Computed values

Task: estimate the HISS result for CoCuF<sub>6</sub> [No. 12].
Answer: highest spin moment of any atom 3.323 μB

Q: What does MS-B86bl give for La<sub>2</sub>PdNiSb<sub>2</sub>(11-20) surface [No. 187] (9.0 Å film)?
A: The calculated energy gap is 0.25 eV.

Task: estimate the HSE06 result for the neutral Mo vacancy (next to 2 Mo, 2 Nb and 4 W) in NbW<sub>2</sub>Mo<sub>5</sub> [No. 139] (32-atom cell, from the pure elements) (remark: doubtful: it includes the strain energy of another functional's geometry).
Answer: formation energy 4.09 eV

Q: What does PBEsol give for In<sub>4</sub>AlAs<sub>4</sub>Bi [No. 8]?
A: The volume is 29.0 Å^3/atom.

Q: What does HSE06 give for the neutral Ni vacancy (site 2 of 2) in NbNi<sub>2</sub> [No. 194] (36-atom cell, Ni-rich) (remark: doubtful: it includes the strain energy of another functional's geometry)?
A: The formation energy is 1.72 eV.

Task: estimate the r²SCAN+D3(BJ) result for TeS [No. 5] (remark: doubtful: the cell and its end members may not have kept one structure).
Answer: mixing energy relative to S and Te in the P3221 structure 21.75 meV per atom

Q: What does r2SCAN give for a N substitutional on B (next to 5 B and 1 C) in rhombohedral B<sub>13</sub>C<sub>2</sub> (1 in 52)?
A: The cell parameter a is 5.609 Å, the unit cell dimension c is 12.17 Å, the average nearest-neighbor distance at the 6-coordinate dopant site is 1.746 Å and the change in average atomic volume is -0.611 %.

Q: What does r²SCAN+D3(BJ) give for a sheet of Hf4ZrS10 [C2/m] (1 layer)?
A: The cleaving energy is 0.34 J m⁻².

Q: What does MACE-MPA-0 (machine-learned potential) give for Ti2Ge [I4/mcm]?
A: The formation enthalpy is -0.55 eV/atom.

Task: estimate the HSE06 result for a Ni substitutional on Cr in Ca<sub>2</sub>CrTaO<sub>6</sub> [No. 12] (1 in 4) (remark: not the ground state; doubtful: it includes the strain energy of another functional's geometry).
Answer: substitution energy 4.09 eV

Task: estimate the LDA result for TaGe [No. 216].
Answer: DOS within ~0.4 eV of E<sub>F</sub> 0.850 states/eV per atom

Q: What does PBEsol give for the neutral N vacancy (site 1 of 4) in Zr<sub>3</sub>Nb<sub>5</sub>C<sub>4</sub>N<sub>4</sub> [No. 1] (32-atom cell)?
A: The DOS within ~0.4 eV of E<sub>F</sub> is 0.344 states/eV per atom.